Simulation summary

rev-vdW-DF2 run on reaction Ru(PhEt)(chd)* → Ru(PhEt)* + chd* on Ru(10-15) precovered with 11.8 H per nm², 1.69 nm² cell, PhEt: ethylbenzene, chd: 1,3-cyclohexadiene (remark: this method missed its lab check on clean surfaces' barriers; the barrier may be far too high, as the top wasn't joined to the reactant; any barrier to entering the layer is left out; no saddle, as the path falls straight to the products) finished: E_a,app along the proposed path (gas-phase reactant as reference) = -3.03 eV